Cd2HgZn3S6 (space group P3m1, No. 156) by ωB97X => calculated band gap 6.4 eV